According to HISS, an O vacancy near the interface of SiO2 on the polar faces of GaN (1.8 Å into the amorphous SiO2 from interface 2, the N face, (000-1), of GaN against SiO2, at a site bonded to 1 Ga + 1 Si, Fermi level at the VBM of GaN, against O2 molecules) (remark: one site in one model; not checked against measurements) has a formation energy (q = 0) of 4.28 eV.
At the LAK level, tetragonal BaAl2Si2 (I4/mmm, #139) (r2SCAN lattice parameters and atomic positions) shows a resistivity–mean free path product for transport along a, constant-λ approximation of 42.8 ×10⁻¹⁶ Ω m², a resistivity–mean free path product for transport along c, constant-λ approximation of 50.0 ×10⁻¹⁶ Ω m² and a ρλ (constant λ, from direction-averaged σ) of 45.0 ×10⁻¹⁶ Ω m².
At the HSE06 on r²SCAN geometries level, a Zn atom (bonded to 4 O; 2.95 Å from the defect) at interstitial H (charge -1; as a hydroxyl; nearest metals Zn at 2.4 Å, Zn at 2.5 Å, In at 2.6 Å, Zn at 3.0 Å and Ga at 3.4 Å) in non-crystalline InGaZnO4 (remark: such values missed their lab check; a learned potential made the glass; metals trap two of the electrons, and in HSE06 such forms are almost never as stable as charge +1) shows a ⁶⁷Zn quadrupolar coupling constant C_Q of 32.4 MHz.
According to rev-vdW-DF2//r²SCAN+rVV10, the reaction [C2F3O2]* + HfCp(NMe2)3 → NMe2* + [C2F3O2]Hf(C5H5)(NMe2)2* (HfCp(NMe2)3 = (cyclopentadienyl)tris(dimethylamido)hafnium) at a full inhibitor layer of CF3COOH (bound by CF3COOH → C2O2F3* + ½ H2; 6.1 per nm²) on bare Cu(111) (1.48 nm² cell) (remark: not checked against measurements; a surface atom is drawn up, over an unknown barrier) has a final-state energy with products adsorbed, relative to reactants at infinite separation of 0.49 eV.
At the CCSD(T)//ωB97X-D3(BJ) level, the gas-phase dissociative ionization e⁻ + AlMe2(GeH3) → AlMe(GeH3) + CH3⁺ + 2 e⁻ (remark: not checked against measurements) shows an Eth (thermochemical, 0 K) of 13.27 eV.
According to optB88-vdW//rev-vdW-DF2, the reaction TaBr5(g) + 3/2 Si3H8(g) → TaSi2(s) + 5/2 SiBr2(g) + 6 H2(g) (remark: this method missed its lab check, putting depositions too far uphill) has an electronic energy change of the reaction, ΔE of 1.93 eV, a Gibbs reaction energy at 200 °C, all gases at 1 bar each of -1.72 eV, a Gibbs reaction energy at 300 °C, all gases at 1 bar each of -2.40 eV and a Gibbs reaction energy at 400 °C, all gases at 1 bar each of -3.09 eV.
According to optB88-vdW//rev-vdW-DF2, C2H6 adsorbed on the Mo/N-terminated (001) surface of β-Mo2N (remark: the same calculation in rev-vdW-DF2 missed its lab check on binding energies) has a free energy of adsorption with harmonic vibrational contributions at 200 °C and 10 Pa of 0.64 eV, a free energy of adsorption with harmonic vibrational contributions at 300 °C and 10 Pa of 0.85 eV and a free energy of adsorption with harmonic vibrational contributions at 400 °C and 10 Pa of 1.05 eV.
At the r²SCAN+rVV10//rev-vdW-DF2 level, the reaction HCl* → Cl* + H* on N-terminated ε-TaN(10-11) (remark: the same calculation in rev-vdW-DF2 missed its lab check; no saddle, as the path falls straight to the products; a reactant or product has no intact minimum) shows a barrier along the proposed path, relative to the gas-phase reactant of -1.05 eV.
According to ωB97M-V/SMD//B3LYP-D4, the aqueous cleavage of the Si-N bond of SiF3-N(SiH3)2 (a cluster model of silicon nitride) by water (3 further explicit waters, in pure water, associative path) (remark: this method missed its lab check; the change with temperature is unreliable; ωB97M-V's Si-N barriers are far below those from measured etch rates) has a Gibbs free energy barrier at 80 °C (largest rise from the reactants or any preceding minimum) of 41.7 kJ/mol, a per-bond log10 TST rate (rate in s⁻¹) in water alone at T = 80 °C of 6.7, a Gibbs free energy barrier at 160 °C (largest rise from the reactants or any preceding minimum) of 57.0 kJ/mol and a per-bond log10 TST rate (rate in s⁻¹) in water alone at T = 160 °C of 6.1.
According to r²SCAN+rVV10, the reaction Si-Si + NH3 → Si-NH2 + H-Si of one molecule with one Si-Si bond in a-Si:H (10% H, H12Si108 cell) (at one 2.48 Å bond picked for a low transition state, with the attacked Si bonded to 1 H and 3 Si, and the leaving Si to 4 Si at angles of 101°, 118° and 126° to the bond, in the product) (remark: a learned potential made the glass) has a Si–Si distance between the attacked center and the leaving atom of 4.18 Å, a Si···N separation of the attacked centre and the guest molecule's N of 1.71 Å, a d(N_molecule–H_transferred) of 2.65 Å and a distance between the leaving Si and the transferred H of 1.50 Å.
According to PBEsol on rescaled r²SCAN geometries, a free-standing 2.99 nm thick (0001) film of Ru (P63/mmc) (14 atomic layers, 300 K, current along [1-100]) (remark: not checked against measurements) has a conductance per unit width in the ballistic limit (Fermi energy shifted by -0.2 eV) of 55.7 G₀/nm, a conductance per unit width in the ballistic limit (Fermi energy shifted by -0.1 eV) of 55.5 G₀/nm, a conductance per unit width in the ballistic limit (Fermi energy shifted by +0.1 eV) of 57.5 G₀/nm and a conductance per unit width in the ballistic limit (Fermi energy shifted by +0.2 eV) of 57.5 G₀/nm.
According to HSE06, Cu on Si's site in α-quartz SiO2 (P3221) (net spin 3 μB at charge 0 and 2 μB at charge -1) (remark: such barriers missed their lab check, and real ones can be far lower) has an activation barrier for capture of a hole at charge -1, Marcus model of 0.29 eV.
At the optB88-vdW//rev-vdW-DF2 level, Al(CH3CH(CH2)CH3)I* dissociation to AlI* + CH3CH(CH2)CH3* on γ-TiAl(110) (Al-terminated) (remark: this method puts whole depositions too far uphill) shows a ΔE of reaction with adsorbates at infinite separation of 0.35 eV.
According to PBEsol on r²SCAN geometries, the recoil ejection of GeH from the surface of Si0.5Ge0.5(100)-2×1 passivated with one hydrogen atom per dimer atom (kick along the outward normal to the group GeH as a whole, which has 1 Ge-Ge and 2 Ge-Si bonds to the surface and whose Ge lies 1.46 Å below the highest atom, 1.22 nm² cell at 0 K) (remark: not checked against measurements) has a neutral GeH removal energy at frozen geometry of 6.31 eV.
According to HSE06 + Boltzmann transport with a constant mean free path, orthorhombic Pd2As (Cmc2_1, #36) (structure optimized with r2SCAN, axes chosen so that b > c > a) (remark: not checked against measurements) has a transverse orbital magnetoresistance Δρ/ρ at Bλ = 100 T nm (averaged over three axes) of 2.3 %, a transverse orbital magnetoresistance Δρ/ρ at Bλ = 1000 T nm (averaged over three axes) of 83 %, an orbital Δρ/ρ (B ∥ I, three-axis average, Bℓ = 100 T nm) of 0.99 % and an orbital Δρ/ρ (B ∥ I, three-axis average, Bℓ = 1000 T nm) of 20 %.
According to optB88-vdW//rev-vdW-DF2, Si-terminated Mo3Si(110) with an adlayer of (CH3)3CN (surface cell area 1.35 nm²) (remark: not checked against measurements; the surface itself rearranges; a forced packing, past saturation; may be far too high, as forms that rebuild the surface were set aside) has a Ē_f per adsorbate (θ = 5.9 nm⁻², zero of energy: CH4(g), NH3(g), H2(g)) of 4.25 eV.